1. SiO2/Si(001):C_Si, interface site, abrupt model, 1.69×10¹⁴ per cm²: HSE06 (remark: an idealized interface; this method failed its lab check) dopant segregation energy (interface minus Si bulk) -0.79 eV, electron potential energy step due to the dopant, SiO2 side minus Si side -0.06 eV